Computed values

## 3C-SiC (F-43m) with Sb on 3.12% of the Si sites (1.5×10²¹ cm⁻³), periodic array of neutral dopants, at the undoped r2SCAN lattice, no spin-orbit coupling
r2SCAN meta-GGA results
remark: not checked against measurements
shift of the valence band maximum on doping, referenced to the host atomic cores: -0.064 eV
fraction of spectral weight preserved at the valence band edge: 99 %
VBM weight on Sb: 1.5 %
ΔE_CBM (doped minus undoped, host cores aligned): -0.084 eV
retained spectral weight at the conduction band minimum (CBM): 99 %
Sb character at the bottom of the conduction band: 8.1 %

## surface step SiH4* + F* ⟶ SiH3* + HF* on tetragonal MoSi2(112) terminated by Si
rev-vdW-DF2 results
remark: not checked against measurements
reaction energy with each species adsorbed separately: 0.90 eV

## pair of neutral Sc and As atoms in vacuum, lowest electronic state found, head-on collision, by centre-of-mass energy
scalar-relativistic CCSD(T) results
remark: not checked against measurements
internuclear separation at closest approach for E = 1 eV: 1.842 Å
internuclear separation at closest approach for E = 3 eV: 1.747 Å
internuclear separation at closest approach for E = 10 eV: 1.553 Å
internuclear separation at closest approach for E = 100 eV: 1.026 Å
internuclear separation at closest approach for E = 300 eV: 0.770 Å
internuclear separation at closest approach for E = 1000 eV: 0.533 Å

## reaction MoH2Cp2* + H* → MoH2(Cp)* + CpH* on Si-terminated Mo3Si(110)
rev-vdW-DF2 results
remark: this method missed its lab check; the saddle is only one stage's, and another may be higher; DFT didn't follow the whole path
ETS − EIS, with the reactants adsorbed separately as the initial state: 0.65 eV

## amorphous SiO2 with 4.1 OH groups per square nanometer, reaction O-H* + SiH3(NMe2) → O-SiH3* + HNMe2 (first ligand exchange), 1.45 nm² cell
ωB97M-V//r²SCAN+rVV10 with a CCSD(T) cluster correction results
remark: r2SCAN+rVV10 missed its lab check on barriers; a lower path may exist; one patch of a glass that a learned potential made
Ea from the adsorbed state: 0.19 eV
ΔE‡ measured from the infinitely separated reactants: -0.61 eV
Ea,rev (from adsorbed products): 0.64 eV
overall energy barrier including desorption (largest rise from any state to a later one): 0.63 eV

## fourth transition state in the aqueous cleavage of the Si-O bond of SiF3-OSi(OH)F2 (a cluster model of SiO2) by HF with H3O⁺, 3 further explicit waters, etchant at 1 mol/L, its parts already together, associative path; at this point: Si-O breaks
B3LYP-D4/C-PCM results
distance between the central Si and the leaving O: 2.956 Å
imaginary-mode frequency νi (magnitude): 45 cm-1

## 3C-SiC, Mo_C center, with the pure elements as reservoirs
r²SCAN with HSE06 band edges results
remark: not converged with the cell's size; not checked against measurements
formation energy ΔEf with the Fermi level at the center of the bandgap: 7.30 eV
defect charge state q (EF at midgap): 2 e

## Co(PF3)2 on the (0001) surface of cobalt
rev-vdW-DF2 results
remark: this method missed its lab check; a bond is so stretched that an adsorbate may be little more than its pieces; a ligand is bound by another atom than usual
ΔEf [Co(s), HF(g), PH3(g), H2(g) reference]: -4.56 eV

## an O vacancy in amorphous In-Ga-Zn oxide (In:Ga:Zn = 4:1:1), 174-atom sample no. 3
HSE06 (relaxed in HSE06) results
remark: a learned potential made the glass; not checked against measurements; the RPA puts such levels lower in energy
E_CBM − ε(+2/0), each charge state in its own ground-state site: -0.28 eV

## O-deficient site (V_O) with 2 H added, close to the a-HfO2/a-InGa3Zn2O8 interface, 0.1 Å into the amorphous HfO2 from interface 2
r2SCAN meta-GGA results
remark: one site in one model; a metastable level in HSE06; the glass itself may hold the carrier; the passivant doesn't stay bonded at the defect; includes a wider rearrangement of the stack; the same calculation in HSE06 missed its lab check
trap energy ET − EV for the +3/+2 transition, with respect to the a-InGa3Zn2O8 valence band: 0.58 eV

## Hf0.75Zr0.25O2 in the tetragonal P42/nmc structure with Sr replacing 3.12% of the cations, charge-balanced by vacancies on 1.56% of the O sites, stress-free, one quasi-random Hf23Zr8SrO63 cell
DFT-LDA results
remark: not checked against measurements; the tetragonal cell is distorted, and is tetragonal only on average
calculated VBM–CBM gap (counting any defect levels): 4.0 eV

## the gas-phase dissociative electron attachment e⁻ + SnH2I → SnHI⁻ + H
B2GP-PLYP-D3(BJ)//ωB97X-D3(BJ) results
remark: not checked against measurements
0 K thermochemical limit for the reaction: -0.04 eV

## gaseous IrO(C2H4)Cp
ωB97X-D3(BJ) results
electric dipole magnitude: 4.45 D

## aqueous-phase [Cu(H2PO4)2(H2O)4], octahedral, doublet, ligand bound by 2 phosphoryl O, protonated at phosphoryl O ×4; ligand, in any protonation state: phosphate
ωB97M-V/SMD//B3LYP-D4 with no outer waters results
lowest Wiberg bond order from Cu to the ligand's phosphoryl O: 0.20
highest Wiberg bond order from Cu to the ligand's phosphoryl O: 0.22
min. Cu–O(aqua) Wiberg bond order (WBO): 0.06
largest Wiberg index between copper and any aqua ligand: 0.18

## Ru(0001), with a quarter layer of O in hcp hollows (2×2), surface Ru atom (bonded to O and 9 Ru, and to C of the adsorbate; 1.1 Å below the adsorbate-free surface's top heavy atom) beside intact adsorbed COS, coverage 0.99 per nm²
r²SCAN ΔSCF on r²SCAN+rVV10 geometries results
remark: its lab check passed, but had no case like this; partly dissociated, with a bond stretched by over 18%; at best metastable, as a reacted form is lower
binding energy of the Ru 3d5/2 photoemission line (zero at the Fermi level, calibrated using one measured line): 280.06 eV
EB(Ru 3d5/2) − EB(substrate Ru 3d5/2): 0.07 eV
Ru 3d5/2 XPS shift due to initial-state effects, measured from the substrate's own peak: 0.09 eV
ΔBE_final(Ru 3d5/2) vs. substrate peak: -0.02 eV

## zinc-blende SiGe (F-43m), C_i center, an ordered alloy, charge +1, spin 1/2, about C2v symmetry, nucleus: Ge with 1 C at 1.88 Å and 2 Si at 2.33 Å, 1.88 Å from the atom with the most spin
r²SCAN on HSE06 geometries results
remark: sensitive to the k-mesh
Voronoi spin population of the atom: -0.003 electrons

## M-phase (P21/c) ZrO2 (100) film with 6 layers of metal ions and vacuum on both sides, with 2 × (O replaced by 2 F) on each face per 28 Å² cell
r²SCAN+rVV10 results
remark: not checked against measurements; the k-mesh can miss a band edge
electron affinity (EA) based on the bulk conduction band edge, averaged over the top and bottom surfaces: 3.60 eV

## Σ33 symmetric tilt boundary with boundary plane (714) and tilt axis [11-2] in CsCl-structured NiAl
r2SCAN meta-GGA results
distance from the centre of the largest interstitial void to the nearest atomic nucleus: 2.08 Å

## antipolar Pbca polymorph of HfO2 containing 12.5% tantalum in its cation sublattice and 6.25% nitrogen in its anion sublattice, stress-free, one quasi-random Hf28Ta4O60N4 cell
HSE06 on r²SCAN+rVV10 geometries results
remark: not checked against measurements
calculated VBM–CBM gap (counting any defect levels): 4.3 eV

## reaction of adsorbed MoF6 with adsorbed SiH3 to form adsorbed MoF5 and SiH3F on Mo(321)
harmonic transition-state theory on RPBE//rev-vdW-DF2 results
remark: only an estimate, as no saddle converged; a reactant or product has no intact minimum
log10 of the reverse rate constant in s⁻¹ at 300 °C, per site at unit coverages: -4.0

## CH3NCH2(ads) on Al3Sc(111) with Al/Sc termination
detailed balance with unit sticking on r²SCAN+rVV10//rev-vdW-DF2 results
remark: the same calculation in rev-vdW-DF2 missed its lab check on binding energies
log10(k_des/s⁻¹) at 200 °C: -5.3
log10(k_des/s⁻¹) at 300 °C: -1.3
log10(k_des/s⁻¹) at 400 °C: 1.4

## anatase TiO2 with 1 Sn for Ti in 16 formula units, stress-free, space group P-4m2
HSE06 on r²SCAN+rVV10 geometries results
remark: not checked against measurements
calculated VBM–CBM gap: 3.8 eV

## SiH3(NMe2) adsorbed on fluorinated bixbyite Y2O3(111), with 3.1 bridging F per nm², coverage 0.52 per nm², intact
rev-vdW-DF2//r²SCAN+rVV10 results
remark: not checked against measurements
Ead (negative values indicate attraction to the surface): -1.12 eV

## c-In2O3, (C_O–Zn_In) defect complex, charge +3, C1 symmetry, local vibrational mode: the 3rd highest of 3, mainly a stretch of Zn-C
r2SCAN meta-GGA results
remark: its lab check passed, but had no case like this
harmonic isotopic shift Δν relative to ¹²C on ¹³C labeling of the defect's C atom: -9.4 cm-1